Calculated properties

Q: What does r2SCAN+D3(BJ)-ATM give for a neutral Ta-on-vanadium antisite (Ta_{V}) in tetragonal TaVW4Mo2 [P-4m2, tetragonal] (32-atom cell)?
A: The density of states within about 0.4 eV of the Fermi level is 0.422 states/eV per atom.